Computed values

| formula | symmetry | case | method | remark | result |
|---|---|---|---|---|---|
| Zr(Se0.924O0.076)2 | P-3m1, #164 | random solid solution | HSE06 | - | separation between the VBM and the conduction-band M valley 1.33 eV |
| Bi4V2O11 | P-1 | Cl on O's site, site 2i at 0.02 0.76 0.49 | r2SCAN with HSE06 band edges | further charges may be stable | number of unpaired electrons (q = +1) 0.00; number of unpaired electrons (q = 0) 1 |
| KBiO2 | C2/c, #15 | (010) slab, K-terminated, with Bi beneath, from the bulk band edges | r²SCAN | - | E_vac − E_CBM 1.79 eV |
| wurtzite GaP | - | hydrogen at an interstitial site | r2SCAN with HSE06 band edges | - | zero-phonon line for electron capture in charge state 0 1.30 eV; lattice relaxation energy for electron capture by the 0 charge state 0.81 eV; average vibrational quantum for electron capture by a centre of charge 0 43 meV; classical barrier for nonradiative electron capture in the 0 charge state 0.07 eV |
| CoIr3 | C2/m, #12 | (100) slab, CoIr-terminated, with 2 Ir beneath | r²SCAN | - | electron work function 5.15 eV |
| YCo3O6 | C2/m | interstitial O | DD-RSH-CAM | further charges may be stable | acceptor ionization energy (-1/0) 2.87 eV; (-1/0) level's depth below the conduction band minimum 3.67 eV; (-2/-1) level relative to the valence band maximum 4.60 eV; (-2/-1) level's depth below the conduction band minimum 1.94 eV |
| orthorhombic Lu2Mo3O12 | - | molybdenum-on-lutetium antisite | r2SCAN with HSE06 band edges | - | photoluminescence linewidth at 300 K for recombination of a conduction-band electron with the defect in charge state +2 0.62 eV |
| W2MoCoB3 | Cmcm, #63 | (100) slab, W2MoCoB3-terminated, with W2MoCoB3 beneath | r²SCAN | - | shift of the outer W atoms toward the vacuum, relative to the slab midplane -0.12 Å; shift of the outer Mo atoms toward the vacuum, relative to the slab midplane -0.12 Å; shift of the outer Co atoms toward the vacuum, relative to the slab midplane -0.04 Å; shift of the outer B atoms toward the vacuum, relative to the slab midplane -0.08 Å |
| zinc-blende BeS | F-43m, #216 | neutral vacant beryllium site, Be-rich | r²SCAN | - | ΔE_f 5.24 eV |
| KNdS2 | R-3m, #166 | neodymium-site cobalt, in the growth that favours it most | r2SCAN+rVV10 with HSE06 band edges | - | E_form (E_F at midgap) 1.70 eV |
| Cu2ZnSiSe3S | Cm, #8 | (11-1) slab, Cu-terminated, with Se beneath, from the bulk band edges | HSE06 | - | ionization energy 6.05 eV |
| BN | F-43m, #216 | boron-site beryllium complexed with boron-site beryllium | r²SCAN | a level of Be_B–Be_B(0) may be missing | acceptor ionization energy (-1/0) 0.25 eV |
| B2 ScAu | - | copper dissolved at low concentration | r²SCAN | it replaces Au | ΔH_sol at saturation -0.01 eV; ΔV -3.8 Å³ per solute atom |
| 4H-SiC | P63mc | interstitial F next to interstitial F | HSE06 | - | metastable (0/+1) level relative to the valence band maximum 0.16 eV; metastable donor ionization energy (0/+1) 2.98 eV; metastable acceptor ionization energy (-1/0) 2.01 eV; metastable (-1/0) level's depth below the conduction band minimum 1.13 eV; metastable (-2/-1) level relative to the valence band maximum 2.00 eV; metastable (-2/-1) level's depth below the conduction band minimum 1.14 eV |
| zinc-blende SiGe | F-43m | As on Si's site next to a vacancy of Ge, an ordered alloy | HSE06 | As_Si–v_Ge(-1) can rearrange into a lower defect; v_Ge(-2) can rearrange into a lower defect | E_b for (As_Si–Va_Ge)^{-1} from As_Si^{+1} + Va_Ge^{-2} (positive if bound) 1.71 eV |
| NbSbF10 | P-1, #2 | neutral vacant fluorine site, site 2i at 0.48 0.7 0.52, F-rich | r2SCAN+rVV10 | - | unrelaxed defect formation energy 4.21 eV; change in total magnetization 1 μB |
| CoMn4O8 | C2/m, #12 | - | r2SCAN+U | - | volume magnetization μ_0M 1.19 T |
| Au(SeO3)Cl | P-1, #2 | oxygen-site nitrogen, site 2i at 0.09 0.0 0.68, in equilibrium with the phases into which the crystal would decompose | r2SCAN+rVV10 with HSE06 band edges | - | defect formation energy at the valence band maximum (q = +1) 3.93 eV; defect formation energy at the valence band maximum (q = 0) 4.01 eV; defect formation energy at the valence band maximum (q = -1) 6.18 eV |
| Sr2ZnSbP | P21/m, #11 | phosphorus-site carbon | r2SCAN+rVV10 with HSE06 band edges | - | number of unpaired electrons (q = 0) 1; number of unpaired electrons (q = -1) 0.00 |
| Ca2YW2O8(AsO4) | I41/a | (001) surface, ending in 2 O over Ca | r²SCAN | - | surface energy γ 0.53 J m-2 |
| B2 ScAl | Pm-3m, #221 | (100) slab, Al-terminated, with Sc beneath and, on the other side, Sc-terminated, with Al beneath | r²SCAN | - | average surface energy of the two slab faces 1.61 J m-2; mean tensile surface stress averaged over in-plane directions 1.4 N/m |
| Y3Ag2Zn9 | Immm, #71 | (011) slab, terminated by a half layer of Zn, with Zn and YAgZn beneath | r²SCAN | - | isotropic surface stress f (tensile positive) 0.8 N/m |
| ZnSnAsP | I212121, #24 | (001) slab, terminated by a half layer of As, with Sn beneath | r²SCAN | - | surface energy γ 0.74 J m-2 |
| Cu2MgSiTeSe3 | Cm, #8 | vacant selenium site, site 2a at 0.89 0 0.74 | HSE06 | further charges may be stable | (0/+2) level relative to the valence band maximum 0.19 eV; (0/+2) level's depth below the conduction band minimum 1.59 eV |
| SrAu2Si2 | I4/mmm | dilute Mg solute | r²SCAN | it replaces Au; with a chemical potential of -0.38 eV for the replaced atom | enthalpy of dissolution of the solute from its elemental form -0.41 eV |
| sphalerite ZnTe | - | tellurium-site fluorine | HSE06 | - | (-1/+1) level relative to the valence band maximum 1.44 eV; (-1/+1) level's depth below the conduction band minimum 0.88 eV |
| Lu2SiO5 | P21/c, #14 | interstitial lutetium | r2SCAN with HSE06 band edges | - | (+2/+3) level relative to the valence band maximum 4.07 eV; (+2/+3) level's depth below the conduction band minimum 2.28 eV; (+1/+2) level relative to the valence band maximum 5.11 eV; (+1/+2) level's depth below the conduction band minimum 1.24 eV; (0/+1) level relative to the valence band maximum 5.57 eV; donor ionization energy (0/+1) 0.78 eV |
| PtGeTe4 | C2/m, #12 | - | r2SCAN+rVV10 | - | density of states at the Fermi energy including spin-orbit interaction 0.36 per eV per atom |
| anatase TiO2 | - | interstitial aluminum (Al_i) diffusion, q = +3 | HSE06 | this method missed its lab check | 3D migration barrier 1.12 eV |
| trirutile Ta2VO6 | - | (110) slab, terminated by 2 O, with O beneath | r2SCAN+U | - | position of filled surface states above the valence band edge 0.55 eV; isotropic surface stress f (tensile positive) 0.5 N/m |
| RbNa2TmF6 | R3, #146 | vacant fluorine site, site 9b at 0.01 0.34 0.13, in the growth that favours it most | r2SCAN with HSE06 band edges | - | E_form (E_F at midgap) -1.87 eV |
| ZrSnTe | P4/nmm, #129 | (101) slab, Te-terminated, with Sn beneath | r²SCAN | - | electron work function 4.68 eV |